harmonic transition-state theory on r²SCAN+rVV10//rev-vdW-DF2 gives the surface reaction CCHCHCHC_ads → CHCHCHC_ads + C$_{ads}$ over Ru(0001) (remark: the same calculation in rev-vdW-DF2 missed its lab check on barriers) a log10 k$_{fwd}$ (s⁻¹) at 200 °C of -4.7, a log10 k$_{fwd}$ (s⁻¹) at 300 °C of -1.6, a log10 k$_{fwd}$ (s⁻¹) at 400 °C of 0.6 and a log10 of the reverse rate constant in s⁻¹ at 300 °C, per site at unit coverages of -0.6.